{"formula": "Sc₂Pd₃In", "sg": "P3̄m1, #164", "xc": "r2SCAN", "ε″ (interband, 3 eV)": 7.9, "ε″ (interband, 5 eV)": 12}
{"formula": "In2HfO5", "sg": "Pnma", "xc": "r2SCAN", "n(O 2p) per atom summed over filled states": 4.9, "VBM-referenced center of mass of the occupied O 2p partial DOS [eV]": -1.89}